DFT results

ZrCrN2 in P4/mmm, #123; PET-OMat-S (machine-learned potential); bulk modulus: 202 GPa
ordered Mg0.875Zn0.125O in Cmmm, #65, -2.25% uniaxial strain along [100]; PET-OMAD-S+D3(BJ) (machine-learned potential); energy relative to the unstrained cell: 4.884 meV/atom; uniaxial stress, positive in tension: -7.747 GPa
WSSe in P-3m1, #164, +3% biaxial strain in the (0001) plane; PBE+D3(BJ); lattice constant a: 3.312 Å; lattice constant c: 12.34 Å; density: 8.350 g/cm³; mean distance to the nearest neighbour: 2.473 Å; shortest distance from W to its first shell of neighbours: 2.435 Å; longest distance from W to its first shell of neighbours: 2.549 Å
K2TaNbO6 in P4/mmm, #123, +2% biaxial strain in the (001) plane; GW (G0W0 from PBE); theoretical band gap: 2.53 eV; vs lab value: unstrained KTa0.5Nb0.5O3 (alloy): band gap = 3.6 eV